First-principles data

Q: What does LAK give for BaCaBeN$_{2}$ in Cmcm (remark: doubtful: the cell and its end members may not have kept one structure)?
A: The Ba$_{2}$BeN$_{2}$–Ca$_{2}$BeN$_{2}$ mixing energy (I4/mmm endmembers as reference) is 97.48 meV/atom.